Task: estimate the DFT-HSE06 result for rubidium sodium gold antimonide (Rb₃NaAu₂Sb₂) (Pm) (remark: doubtful: it includes the strain energy of another functional's geometry).
Answer: energy of formation -0.50 eV/atom

Task: estimate the DFT-HSE06 result for Ge1 Hg1 K2 Se4 (I4̄2m).
Answer: energy of formation -0.80 eV/atom

Task: estimate the BEEF-vdW result for beryllium mercury zinc sulfide (Be₃Hg₂Zn₃S₈) (P3m1) (remark: doubtful: it includes the strain energy of another functional's geometry).
Answer: energy of formation -0.64 eV/atom

Task: estimate the rev-vdW-DF2 result for ReTe2 (P63/mmc).
Answer: energy of formation 0.23 eV/atom

Task: estimate the DFT-PBEsol result for intermetallic WPt₄Ag₃ (I4/mmm).
Answer: energy of formation -0.02 eV/atom

Task: estimate the PET-OMat-S (machine-learned potential) result for hafnium iron gold silicide (HfFeAuSi₂) (I4̄m2).
Answer: energy of formation -0.34 eV/atom

Task: estimate the DFT-r2SCAN result for NbSi (Cmmm).
Answer: energy of formation -0.33 eV/atom

Task: estimate the DFT-r2SCAN result for CuAu-I-type platinum manganese.
Answer: energy of formation -0.74 eV/atom

Q: What does MACE-MPA-0 (machine-learned potential) give for Sr2PbTiO6 (P4mm) (remark: doubtful: it relaxed to a cell whose proportions differ from the given one's by over 8%)?
A: The energy of formation is -2.53 eV/atom.

Task: estimate the vdW-DF-C09 result for intermetallic AgCu₂LaBi₂ (P3̄m1).
Answer: energy of formation -0.19 eV/atom

Q: What does rVV10 give for Cl1 H1 Hf1 S1 (R3m)?
A: The energy of formation is -1.42 eV/atom.

Task: estimate the optPBE-vdW result for intermetallic Nb₂Ga₃ (Cmcm) (remark: doubtful: it includes the strain energy of another functional's geometry).
Answer: energy of formation -0.08 eV/atom

Task: estimate the DFT-HSE06 result for lead tin mercury telluride (Pb₂SnHgTe₄) (R3̄m) (remark: doubtful: it includes the strain energy of another functional's geometry).
Answer: energy of formation -0.30 eV/atom

Q: What does DFT-r2SCAN give for intermetallic La₉Ir₂Sn₃ (P3̄m1)?
A: The energy of formation is -0.65 eV/atom.

Task: estimate the MS2 result for intermetallic Li₇Cu (Cmmm) (remark: doubtful: it includes the strain energy of another functional's geometry).
Answer: energy of formation 0.03 eV/atom

Task: estimate the DFT-PBEsol result for sodium magnesium aluminum selenide (NaMg₂AlSe₄) (I4̄2m).
Answer: energy of formation -1.09 eV/atom

Task: estimate the DFT-PBEsol result for Br6 Ga1 Sb1 (R3̄).
Answer: energy of formation -0.78 eV/atom

Q: What does DFT-PBEsol give for Al3 As7 B2 In2 (R3m)?
A: The energy of formation is -0.01 eV/atom.

Task: estimate the DFT-r2SCAN result for intermetallic TiTa₄Mn₅ (P4/mmm).
Answer: energy of formation -0.14 eV/atom

Q: What does PET-OMAD-S+D3(BJ) (machine-learned potential) give for Ga4B3As7 (R3m)?
A: The energy of formation is 0.03 eV/atom.

Q: What does DFT (LDA) give for intermetallic YFeGa (P4/nmm) (remark: doubtful: it includes the strain energy of another functional's geometry)?
A: The energy of formation is -0.40 eV/atom.

Task: estimate the rev-vdW-DF2 result for intermetallic Mn₃PtNi₂ (Pmma) (remark: doubtful: it includes the strain energy of another functional's geometry).
Answer: energy of formation -0.04 eV/atom

Task: estimate the r2SCAN+rVV10 result for platinum nickel palladium oxide (Pt₂NiPdO₈) (P1̄).
Answer: energy of formation -0.63 eV/atom

Q: What does r2SCAN+D4 give for lithium copper sulfide (LiCuS) (Cmcm) (remark: doubtful: it includes the strain energy of another functional's geometry)?
A: The energy of formation is -0.84 eV/atom.